First-principles data

intermetallic TiCoCu [I4mm, No. 107] / DFT (r2SCAN) (remark: doubtful: it includes the strain energy of another functional's geometry) / energy relative to the Cmcm phase 11.24 meV atom⁻¹
copper oxide (CuO₂) [R3̄m, No. 166] / LDA (VWN) (remark: doubtful: it includes the strain energy of another functional's geometry) / energy relative to the Cmcm phase -0.95 meV atom⁻¹
intermetallic CaZn [P4/mmm, No. 123] / DFT (LDA) (remark: doubtful: it includes the strain energy of another functional's geometry) / energy relative to the Cmcm phase 4.04 meV atom⁻¹
Cs₃H₂F [P3̄m1, No. 164] / PBEsol+D3 / energy relative to the Cmcm phase -0.04 meV atom⁻¹ / orientationally averaged effective hole mass (harmonic average) 1.337 mₑ
ScSi2 [I4/mmm] / RPA@r²SCAN / energy relative to the Cmcm phase 255.2 meV atom⁻¹